Calculated properties

r2SCAN run on F at the (21-31) twin boundary in hcp Ru, substituting for Ru, 3.21 solute atoms per nm² (remark: the solute changed the boundary's structure) finished: smallest distance between an fluorine atom and any ruthenium atom = 2.10 angstrom, net atomic charge of the F solute from Bader analysis = -0.71 e, segregation-induced normal expansion of the grain boundary, relative to the undecorated boundary = -0.15 angstrom
PBEsol ΔSCF on r2SCAN+rVV10 geometries run on F/AlN(0001) at θ = 0.75 F per surface Al, Cl atom (bonded to Si, and to Al of the surface; one of 2 alike) of intact adsorbed SiH2Cl2, coverage 1.00 per nm² (remark: not checked against measurements; the slab has an unscreened polarization field; at best metastable, as a reacted form is lower; a bond of the surface opens) finished: chemical shift ΔEb of the chlorine 2p3/2 binding energy relative to chlorine bonded to silicon in SiH2Cl2 vapour = 0.32 eV
LDA run on Janus monolayer PbSnSe2 of SnS type with Sn–Se in the top sublayer and Pb–Se in the bottom sublayer, relaxed from a polar start (remark: not checked against measurements; it has no polar well) finished: valence band edge referenced to the upper vacuum level = -4.562 eV, conduction band minimum relative to the top vacuum level = -3.801 eV
r2SCAN+rVV10 run on a single Pt adatom on Ag(111) under 1.5% of biaxial compression finished: closest Ag separation at the diffusion saddle point (lowest-barrier hop) = 2.58 angstrom, zTS − z_top(clean) for the lowest-barrier hop = 1.93 angstrom, q_Bader(TS), lowest-barrier hop = -0.43 e, magnitude of the adatom's Hirshfeld spin moment at the transition state of the lowest-barrier hop = 0.00 Bohr magnetons
r2SCAN+rVV10//rev-vdW-DF2 run on reaction Si3H8* → SiH3SiH2* + SiH3* on Si-terminated PtSi(011) (axes b < a < c) precovered with 6.3 Cl per nm², 1.58 nm² cell (remark: the same calculation in rev-vdW-DF2 missed its lab check on clean surfaces' barriers; the clean surface was searched harder than the layer) finished: transition-state energy relative to that on the clean surface, both referenced to the gas phase = 1.58 eV
TASK on r2SCAN geometries run on silicon-doped GaAlAs2 (P-4m2) containing 3.4×10²⁰ cm⁻³ of substitutional Si_Ga (3.12% of that sublattice), ordered alloy, periodic array of neutral dopants, at the undoped r2SCAN lattice, no spin-orbit coupling (remark: not checked against measurements) finished: theoretical undoped host band gap = 1.992 eV
ωB97M-V/C-PCM//B3LYP-D4 run on Si-Br cleavage reaction between the HF2⁻ anion and halogen-etched silicon in aqueous media (cluster model: Si(SiH3)3-Br), 4 further explicit waters, etchant at 1 mol/L, associative path (remark: this method missed its lab check; the change with temperature is unreliable; rough, as its top isn't a saddle) finished: log10 of the pseudo-first-order Eyring rate constant per bond in s⁻¹ at 80 °C and 1 mol/L etchant = 8.5
r2SCAN with HSE06 band edges run on cubic SrTiO3 in Pm-3m, cobalt replacing titanium, in the growth that favours it most, with chemical potentials relative to the elements of -1.92 eV for Co and -8.87 eV for Ti (remark: not checked against measurements) finished: formation energy (charge +3, Fermi level at VBM) = -1.32 eV
r2SCAN run on a Si dangling bond (backed by two Si and one O) with added CH3 near the interface of HfO2/SiO2 on Si(001), 0.5 Å into the Si from interface 4, the lower (001) face of Si against SiO2 (remark: one site in one model; the site was built around H, so may be tight; a lower structure may be missing; its depth differs with its charge; not checked against measurements) finished: dissociation energy into the defect plus a free CH3 radical (positive if bound), charge 0 conserved = 3.41 eV, binding energy relative to the gas-phase CH3 radical (positive when bound), Fermi energy at the VBM of Si = 3.41 eV, ΔEb (positive if bound) vs. free •CH3, EF = (E_VBM + E_CBM)/2 of Si = 3.41 eV, binding energy (positive if bound) relative to a free CH3 radical, Fermi level at the CBM of Si = 3.41 eV
PBEsol ΔSCF on r2SCAN+rVV10 geometries run on hydroxylated α-Al2O3(0001) slab carrying 15.3 bridging OH groups per square nanometer of surface, Si atom (in a molecule with no bond to the surface; bonded to 2 H and 2 N) of intact adsorbed SiH2(NEt2)2, coverage 0.73 per nm² (remark: its lab check passed, but had no case like this) finished: Si 2p3/2 core-level binding energy (CLBE, from the surface's pre-adsorption vacuum level, aligned to one measured peak) = 105.25 eV
r2SCAN run on MoSi2 in I4/mmm, vacancy-assisted bismuth migration, on Si's site, paired with a vacancy of Si (remark: not checked against measurements; may not be converged with the cell's size) finished: Eb(solute–vacancy), with Eb > 0 for attraction = 1.27 eV
PBEsol on HSE06 geometries run on SiO2/4H-SiC stack with (0001) and (000-1) interfaces, Si dangling bond (backed by three C) with added SH (charge +1; spin moment 1 μB; 0.7 Å into the amorphous SiO2 from the interface at the Si face (0001) of 4H-SiC; nearest its centre are S at 0.8 Å, H at 1.3 Å and Si at 1.7 Å) in a stack (remark: atoms' shifts narrowly missed their lab check; one small model of the interface) finished: defect-induced initial-state ΔEB(Si 2p) for one atom at a distance of 4.6 Å from the defect center = 0.51 eV
ωB97M-V with measured sublimation enthalpies and rev-vdW-DF2's formation energy of the solid run on reaction 11/3 Al(CH3CH(CH2)CH3)3(g) + 1/2 [NiCl2]2(g) → NiAl3(s) + 2/3 AlCl3(g) + 11 CH3C(CH2)CH3(g) + 11/2 H2(g) (remark: this method missed its lab check) finished: change in enthalpy on reaction, ΔH, at 298 K = 3.35 eV
PBEsol ΔSCF on r2SCAN+rVV10 geometries run on amorphous HfO2 surface at a coverage of 6.7 OH per nm², Br atom (in Br3Si; bonded to Si; one of 3 alike) of reacted SiBr4 (split into Br3Si (on O) and Br (on Hf)), coverage 0.84 per nm² (remark: not checked against measurements; one small patch, and a learned potential made the glass; other products may be lower) finished: chemical shift ΔEb of the bromine 3d5/2 binding energy relative to bromine bonded to silicon in SiBr4 vapour = -2.05 eV
ωB97M-V//ωB97X-D3(BJ) run on gas-phase reaction Hf(N(CH3)2)3Cp + cyclo[CH2SiH2CH2SiH2] → Hf(CH2SiH2CH2SiH2(cyclo[CHCHCHCHCH]))(N(CH3)2)3, second reactant: a molecular model of a carbosilane ring of two Si; surface modeled: a low-k organosilicate (remark: not checked against measurements) finished: ΔHr(T = 298 K) = 45.3 kJ mol⁻¹, ΔrG(100 °C, 1 bar) = 107.6 kJ mol⁻¹, ΔrG(200 °C, 1 bar) = 125.7 kJ mol⁻¹, ΔrG(300 °C, 1 bar) = 143.9 kJ mol⁻¹, ΔrG(400 °C, 1 bar) = 162.1 kJ mol⁻¹
r2SCAN run on amorphous In-Ga oxide (In:Ga = 1:5), O atom (bonded to 1 In and 2 Ga; 3.50 Å from the defect) at interstitial H (charge -1; as a hydroxyl; nearest metals Ga at 2.2 Å, Ga at 2.4 Å, In at 2.7 Å, In at 3.0 Å and Ga at 3.2 Å) (remark: such values missed their lab check; a learned potential made the glass; metals trap two of the electrons, and in HSE06 such forms are almost never as stable as charge +1; includes a lasting rearrangement of the glass) finished: ¹⁷O quadrupolar coupling constant C_Q = 4.10 MHz, asymmetry ηQ of the quadrupole coupling tensor = 0.69